DFT results

F on N's site with added H near the interface of Si3N4 on the polar faces of GaN, 3.2 Å from the Si3N4/Ga-face GaN(0001) interface (interface 1), on the GaN side / TASK (remark: one site in one model; a metastable level in HSE06; its depth differs with its charge; the same calculation in HSE06 missed its lab check) / E_t − E_v (+3/+2), GaN 2.06 eV
an N vacancy near the interface of SiO2 on GaN(1-100), 6.2 Å into the GaN from interface 1, at a site bonded to 4 Ga / HSE (remark: one site in one model; a metastable level; this method missed its lab check) / E_t − E_v (+3/+2), GaN 0.47 eV / CTL (+3/+2) depth below the GaN CBM 2.74 eV / thermodynamic charge-state transition energy (+3/+2) measured from the valence band top of amorphous SiO2 1.36 eV / thermodynamic transition level (+3/+2), energy below the conduction band minimum of amorphous SiO2 6.11 eV / E_t − E_v (+2/+1), GaN 0.41 eV / CTL (+2/+1) depth below the GaN CBM 2.81 eV
H interstitial near the Al2SiO5/GaN(0001) interface, depth 0.3 Å in GaN from interface 2 (N-polar (000-1) GaN/Al2SiO5), q = +1: bonded to 1 N, q = -1: bonded to 1 Si / r²SCAN (remark: one site in one model; a metastable level in HSE06; the H stays a proton, with its electrons on the stack's own atoms; the same calculation in HSE06 missed its lab check) / E_t − E_v (0/-1), GaN 1.80 eV
Ga vacancy near the interface of coherently strained Al0.5Ga0.5N on GaN(0001), 1.6 Å into Al0.5Ga0.5N off interface 1, where GaN presents its Ga face (0001) to Al0.5Ga0.5N, 4×N coordination / TASK (remark: one site in one model; a metastable level in HSE06; the defect moves or rebonds away from this site; the same calculation in HSE06 missed its lab check) / E_t − E_v (+3/+2), GaN 0.36 eV